DFT results

formula & symmetry & system & functional & remark & result & observed \\
\hline
Ga2BP3 & I-4m2 & in the Al2BP3 lattice & HSE06@PBE & - & calculated Eg (direct) 1.489 eV & - \\
ordered Mg0.6Zn0.4O & R-3m & - & DD-r2SCANH & - & calculated Eg (direct) 6.265 eV & - \\
RbNa2F3 & Immm & - & r2SCAN-L & - & calculated Eg (direct) 5.909 eV & - \\
CdTe (cadmium(II) telluride) & - & (110) biaxial strain, ε = -2% & DD-RSH-CAM & - & calculated Eg (direct) 1.702 eV & unstrained CdTe (F-43m): band gap 1.4 eV (298 K, direct) \\
Ga4Al2PSb5 & P3m1 & - & TPSSh & - & calculated Eg (direct) 0.482 eV & - \\
AsOF & P-1 & at 8 GPa & r2SCAN+D3(BJ) & doubtful & calculated Eg (direct) 4.411 eV & - \\
ordered K0.5Li0.5BeAs & P-3m1 & in the KLiBe2P2 lattice & PBEsol+SOC & - & calculated Eg (direct) 1.210 eV & - \\
MgSnO3 (magnesium metastannate) & P2_1/m & (001) biaxial strain, ε = -1.5% & SOGGA11-X & - & calculated Eg (direct) 5.291 eV & - \\
Ga2AlAs3 & P6_3mc & - & GGA-PBEsol & - & calculated Eg (direct) 0.706 eV & - \\
cuprite red copper oxide & - & (110) biaxial strain, ε = +1% & PBEsol+U & - & calculated Eg (direct) 0.777 eV & unstrained Cu2O (Pn-3m): band gap 2.2 eV (direct) \\
YAgSe2 & P3m1 & - & HSE06 & - & calculated Eg (direct) 2.665 eV & - \\
CaZn3SeTe3 & R3m & -0.8% biaxial strain in the (0001) plane & r2SCAN+D3(BJ)-ATM & - & calculated Eg (direct) 1.842 eV & - \\
GaAl5N6 & P31m & - & HSE06 & - & calculated Eg (direct) 5.191 eV; reciprocal of the direction-averaged inverse hole effective mass 0.679 mₑ & - \\
AlB2PAs2 & Imm2 & -2% axial strain in the [010] direction & GW (G₀W₀@PBE) & - & calculated Eg (direct) 1.927 eV & - \\
ordered AlP0.625Sb0.375 & Pm & - & ωB97X & - & calculated Eg (direct) 5.291 eV & - \\
BaSr2Te3 & P-3m1 & - & HSE06 & - & calculated Eg (direct) 3.044 eV & - \\
wurtzite beryllium selenide & P6_3mc & - & HSE06+D3(BJ) & - & calculated Eg (direct) 5.048 eV & BeSe (zincblende, F-43m): smallest direct gap 5.5 eV (direct gap at zone centre) \\
Y2SSe2 & Immm & on the lattice of Sc2SSe2 & r²SCAN & - & calculated Eg (direct) 1.281 eV & - \\
SrMgO4 & C2 & - & WC & - & calculated Eg (direct) 3.361 eV & - \\
LaSc2In2N5 & C2/m & in the YSc2In2N5 lattice & r²SCAN & - & calculated Eg (direct) 1.750 eV & - \\
Fr2TlInBr6 & Fm-3m & - & GGA-PBEsol & - & calculated Eg (direct) 2.175 eV & - \\
Rb3GaH6 & Fm-3m & - & WC & - & calculated Eg (direct) 2.103 eV & - \\
NaScPb2O6 & R3 & (10-10) biaxial strain, ε = +0.5% & HSE12s & - & calculated Eg (direct) 2.062 eV & - \\
Tl3TeBr & C2/m & (100) biaxial strain, ε = +3% & HSEsol & - & calculated Eg (direct) 0.966 eV & - \\
BaGa2Te4 & P4/nbm & - & r2SCAN50 & - & calculated Eg (direct) 3.285 eV & - \\
ordered Sc0.5In0.5YN2 & C2/m & - & B3PW91 & - & calculated Eg (direct) 2.799 eV & - \\
Rb2Cu2HfS4 & C222 & +1.5% axial strain in the [001] direction & HSE06 & - & calculated Eg (direct) 3.503 eV; energy difference ΔE with respect to the unstrained lattice 1.048 meV atom⁻¹; uniaxial tensile stress (negative in compression) 0.897 GPa & - \\
GaPSe4 & P-42c & - & HSE06+D3 & - & calculated Eg (direct) 2.841 eV & - \\
wurtzite zinc monosulfide & P6_3mc & -1.6% axial strain in the [11-20] direction & WC & - & calculated Eg (direct) 1.996 eV & unstrained ZnS (2H, P63mc): band gap 3.91 eV (2 K, gap at Gamma) \\
ordered AuBr0.5I0.5 & P-42_1m & +1% axial strain in the [110] direction & r²SCAN & - & calculated Eg (direct) 1.903 eV & - \\
Sc2FeRuIn2 & Amm2 & +3.6% [100] uniaxial strain, lateral dimensions fixed & HSE06 & - & calculated Eg (direct) 0.823 eV; energy difference ΔE with respect to the unstrained lattice 15.90 meV atom⁻¹; uniaxial tensile stress (negative in compression) 7.668 GPa & - \\
Ba2TlInBr5Cl & P1 & on the lattice of Sr2TlInBr5Cl & optB88-vdW & - & calculated Eg (direct) 3.291 eV & - \\